Simulation summary

compound & symmetry & system & theory & remark & result \\
\hline
SrHg$_2$ & P6/mmm & - & DFT-r2SCAN & metallic, and in good metals electrons carry most of the heat & ratio of bulk modulus to shear modulus 2.38; longitudinal acoustic velocity 2.47 km/s; transverse sound velocity 1.28 km/s; average sound velocity 1.43 km/s; θ$_{Debye}$ 139 K; κ$_{ph}$,min 0.30 W/m·K \\
La$_3$BiTe$_6$ & Cmc2$_1$ & - & r²SCAN+rVV10 & - & tellurium 5s occupation number per atom 1.7; mean energy of the filled tellurium 5s states measured from the valence band edge -10.28 eV; tellurium 5p occupation number per atom 4.5; mean energy of the filled tellurium 5p states measured from the valence band edge -1.88 eV \\
LiTl$_2$PaSe$_4$ & P2/m & - & r²SCAN+rVV10 & - & thallium 6s occupation number per atom 1.9; mean energy of the filled thallium 6s states measured from the valence band edge -4.50 eV; thallium 6p occupation number per atom 1.0; protactinium 6d occupation number per atom 2.8; protactinium 5f occupation number per atom 1.7; mean energy of the filled protactinium 5f states measured from the valence band edge -1.36 eV \\
Cu$_2$In$_2$TeS$_3$ & C2 & - & DFT-r2SCAN & - & mean atomic volume 23.2 A^3/atom \\
K$_2$PbP$_4$O$_{12}$ & I$\bar{4}$ & - & GW (G₀W₀@r²SCAN) & - & calculated band gap E$_g$ 8.34 eV \\
Rb4BiNp3S8 & R-3m & - & r²SCAN+rVV10 & - & NN Np–S separation 2.84 Å; NN Bi–S separation 2.86 Å; NN Rb–S separation 3.30 Å \\
Tl$_4$CrSe$_4$ & C2/m & - & r²SCAN+rVV10 & - & Cr magnetic moment 2.89 Bohr magnetons \\
Y$_6$Pd$_5$Au & Immm & - & DFT-r2SCAN & - & average partial charge on yttrium by Bader partitioning 1.67 e; average partial charge on palladium by Bader partitioning -1.65 e; average partial charge on gold by Bader partitioning -1.76 e \\
Hf3Fe8Ga & R3m & - & DFT-r2SCAN & - & maximum ρλ over the transport axes 23.1 ×10⁻¹⁶ Ω m²; transport spin polarisation 43 % \\
ScCoBC & P4/nmm & - & DFT-r2SCAN & - & L* value 75; color coordinate a* 0.00; b* 5; C* 5 \\
Zn2MoO4(SeO3) & P21 & - & DFT-HSE06 & - & calculated band gap E$_g$ 5.30 eV \\
BaCu$_2$F$_7$ & C2/c & - & DFT-r2SCAN & - & ΔE$_f$ -2.55 eV atom⁻¹ \\
AgAlSeS & Cc & - & DFT-r2SCAN & - & band gap pressure coefficient 52.0 meV/GPa; calculated derivative of the band gap with respect to ln V -3.26 eV; calculated derivative of the smallest direct gap with respect to ln V -3.26 eV; bulk modulus under hydrostatic loading 62.7 GPa \\
C$_{10}$H$_{10}$N$_{12}$NiO$_2$ & P2$_1$/c & - & r²SCAN+rVV10 shifted to the HSE06 gap & - & refractive index at 589 nm at 49° to the c axis 1.54; refractive index for 589 nm light polarised parallel to the b-axis 1.91; refractive index at 589 nm in a direction 31° from the a axis 2.06 \\
Ce$_2$Pa$_2$O$_7$ & Fd$\bar{3}$m & - & DFT-r2SCAN & - & NN Pa–O separation 2.25 Å; NN Ce–O separation 2.39 Å \\
CsLiPbCl$_6$ & P312 & - & r²SCAN+rVV10 & - & average partial charge on cesium by Bader partitioning 0.90 e; average partial charge on lithium by Bader partitioning 0.91 e; average partial charge on lead by Bader partitioning 1.78 e; average partial charge on chlorine by Bader partitioning -0.60 e \\
ErZn12 & I4/mmm & - & DFT-r2SCAN & metallic, and in good metals electrons carry most of the heat & carrier thermal conductivity at 300 K according to the Wiedemann–Franz law 73 W/m·K; ratio of bulk modulus to shear modulus 1.58; longitudinal acoustic velocity 4.68 km/s; transverse sound velocity 2.74 km/s; average sound velocity 3.04 km/s; θ$_{Debye}$ 367 K; κ$_{ph}$,min 0.93 W/m·K \\
Sr$_2$Au$_4$AlSn$_3$ & P$\bar{4}$m2 & - & DFT-r2SCAN & - & volume-normalized absorption cross section of a small nanosphere in water (400–700 nm) 22 μm²/μm³; volume-normalized absorption cross section of a small nanosphere in water (700–1350 nm) 6.5 μm²/μm³ \\
K$_3$Na(SeO$_3$)$_2$ & P$\bar{3}$m1 & - & DFT-r2SCAN & - & m* of holes parallel to the (001) plane 14 m0; hole effective mass along c 7.8 m0 \\
RbGdMnSe3 & Cmcm & 155Gd Mössbauer spectrum & r²SCAN+rVV10 & - & Gd isomer shift relative to the SmPd$_3$ source 0.52 mm/s; nuclear quadrupole coupling constant of gadolinium 3.12 mm/s; V$_{zz}$(Gd) 7.08 ×10²¹ V/m²; asymmetry parameter of the electric field gradient at Gd 0.42 \\
SrMgSi$_2$ & Pnma & - & DFT-r2SCAN & - & average interband dielectric loss factor ε″ over the 800–2500 nm band 15 \\
SrCa2Ni9 & R-3m & - & DFT-r2SCAN & - & Sr magnetic moment -0.04 Bohr magnetons; Ca magnetic moment -0.06 Bohr magnetons \\
La$_5$Ag$_4$In & P4/mmm & - & DFT-r2SCAN & - & plasma frequency 3.47 eV; rms band velocity at the Fermi level 4.38 ×10⁵ m/s; ρλ 19.9 ×10⁻¹⁶ Ω m²; lowest plasma frequency ω$_p$ 3.04 eV; maximum plasma energy ħω_p 3.66 eV; resistivity × MFP along the best axis 18.2 ×10⁻¹⁶ Ω m² \\
HfTa$_2$Sn & P2$_1$/m & - & DFT-r2SCAN & - & mean Bader atomic volume of hafnium 17.0 Å3; mean Bader atomic volume of tantalum 18.3 Å3; mean Bader atomic volume of tin 27.0 Å3 \\